Formula  Space group  Theory  Result  expt.
La2NiGe  P21/m  DFT (r2SCAN)  average Bader volume per La atom 25.8 Å3; average Bader volume per Ni atom 22.5 Å3; average Bader volume per Ge atom 28.4 Å3  -
Ba$_{2}$Pt$_{5}$P  I4mm  DFT (r2SCAN)  N(E$_{F}$) with SOC 0.21 per eV per atom  -
B2 rubidium chloride  -  r²SCAN+rVV10  bulk/shear modulus ratio 1.64; longitudinal sound velocity 3.52 km s⁻¹; v$_{t}$ 2.04 km s⁻¹; mean sound speed 2.27 km s⁻¹; Debye temp. 219 K; minimum lattice contribution to the thermal conductivity 0.45 W/(m K)  RbCl (Fm-3m): longitudinal speed of sound = 3.08 km/s (298 K); RbCl (NaCl type, Fm-3m): Debye temperature = 157 K (diffraction, from X-ray Debye-Waller factors); RbCl (rock salt, Fm-3m): transverse speed of sound = 1.643 km/s (295 K, Hill average from single-crystal stiffnesses, ultrasonic pulse)
SrSn$_{2}$Te$_{4}$  Cmcm  r²SCAN+rVV10  distance between the nearest tin and tellurium atoms 2.87 Å; nearest-neighbour spacing d(Te–Te) 3.01 Å; distance between the nearest strontium and tellurium atoms 3.21 Å  -
CaAg$_{5}$In$_{7}$  Imm2  DFT (r2SCAN)  interband imaginary permittivity ε″ at 3 eV 9.8; interband imaginary permittivity ε″ at 5 eV 2.8  -
YMgTl  P-62m  DFT (r2SCAN)  reflectivity for light of wavelength 450 nm 56 %; reflectivity for light of wavelength 550 nm 59 %; reflectivity for light of wavelength 633 nm 59 %; reflectivity for light of wavelength 650 nm 59 %  -
Ni2RhPdGe2  P4mm  DFT (r2SCAN)  bulk modulus K 196 GPa  -
In$_{5}$GaS$_{6}$  P2$_{1}$/m  DFT (r2SCAN)  conduction-band effective mass along b 0.28 m0; electron effective mass at 6° from the c axis 0.35 m0; CB effective mass m$_{e}$* at 6° from the a* direction 0.67 m0  -
Y$_{7}$Pt$_{2}$S$_{2}$  Imm2  DFT (r2SCAN)  density of states at the Fermi level 0.71 per eV per atom  -
Ti$_{6}$Nb$_{5}$Pd  Immm  DFT (r2SCAN)  Ti 3d projected DOS at the Fermi level (states/eV per Ti atom) 1.37; Nb 4d projected DOS at the Fermi level (states/eV per Nb atom) 1.22; Pd 4d projected DOS at the Fermi level (states/eV per Pd atom) 0.19  -
Ca$_{2}$Au$_{3}$Ga$_{4}$Al  P-4m2  DFT (r2SCAN)  Au 5d orbital occupancy per atom 9.6; Au 5d-band center vs. E$_{F}$ (occupied states) -5.27 eV; Ga 4s orbital occupancy per atom 1.3; Ga 4s-band center vs. E$_{F}$ (occupied states) -6.52 eV; Ga 4p orbital occupancy per atom 2.6; Ga 4p-band center vs. E$_{F}$ (occupied states) -3.15 eV  -
AcAuSbH  P3m1  DFT (r2SCAN)  distance between the nearest gold and hydrogen atoms 1.79 Å; distance between the nearest actinium and hydrogen atoms 2.69 Å; distance between the nearest gold and antimony atoms 2.77 Å  -
Li$_{6}$Zr$_{6}$HCl$_{18}$  P1  DFT (r2SCAN)  bulk/shear modulus ratio 1.70; longitudinal sound velocity 3.72 km s⁻¹; v$_{t}$ 2.13 km s⁻¹; mean sound speed 2.37 km s⁻¹; Debye temp. 255 K; minimum lattice contribution to the thermal conductivity 0.58 W/(m K)  -
NbWMoCr  F-43m  DFT (r2SCAN)  bulk modulus 233 GPa  -
Ca$_{2}$MgAu$_{7}$  P-4m2  DFT (r2SCAN)  volume per atom 21.2 Å^3/atom  -
YRh$_{3}$B$_{2}$  P6/mmm  DFT (r2SCAN)  mean atoms-in-molecules (AIM) charge on Y 1.75 e; mean atoms-in-molecules (AIM) charge on Rh -0.51 e; mean atoms-in-molecules (AIM) charge on B -0.10 e  -
rhombohedral copper scandium oxide  -  DFT (r2SCAN)  bulk/shear modulus ratio 3.03; longitudinal sound velocity 6.86 km s⁻¹; v$_{t}$ 3.28 km s⁻¹; mean sound speed 3.69 km s⁻¹; Debye temp. 471 K; minimum lattice contribution to the thermal conductivity 1.4 W/(m K)  -
Rb$_{3}$Ca$_{2}$NpS$_{6}$  C2/m  r²SCAN+rVV10  calculated band-gap energy 0.83 eV  -
SmScO$_{3}$ (samarium scandium oxide)  Pnma  DFT (r2SCAN)  bulk/shear modulus ratio 1.98; longitudinal sound velocity 6.82 km s⁻¹; v$_{t}$ 3.75 km s⁻¹; mean sound speed 4.18 km s⁻¹; Debye temp. 533 K; minimum lattice contribution to the thermal conductivity 1.5 W/(m K)  -
Tl$_{3}$Rh$_{2}$NpSe$_{6}$  C2/m  DFT (r2SCAN)  distance between the nearest rhodium and selenium atoms 2.52 Å; distance between the nearest neptunium and selenium atoms 2.81 Å; distance between the nearest thallium and selenium atoms 3.25 Å  -
MgHfO3  Pnma  DFT (r2SCAN)  energy above the hull (EAH) 108 meV per atom; atomisation energy per atom 6.68 eV atom⁻¹; volumetric mass density 7.39 g/cm³; spin-orbit-corrected formation energy per atom -3.360 eV atom⁻¹  -
YC$_{2}$ (yttrium dicarbide)  C2/m  DFT (r2SCAN)  interband imaginary permittivity ε″ at 0.5 eV 32; interband imaginary permittivity ε″ at 0.75 eV 27; interband imaginary permittivity ε″ at 1 eV 19; interband imaginary permittivity ε″ at 1.25 eV 15; interband imaginary permittivity ε″ at 1.5 eV 12; interband imaginary permittivity ε″ at 2 eV 9.3  -
Y$_{2}$FeAgC  P4/mmm  DFT (r2SCAN)  formation energy from the elements -0.34 eV atom⁻¹  -
Fr$_{2}$RaAm$_{2}$O$_{7}$  I4/mmm  DFT (r2SCAN)  distance between the nearest americium and oxygen atoms 1.96 Å; distance between the nearest radium and oxygen atoms 2.99 Å; distance between the nearest francium and oxygen atoms 3.14 Å  -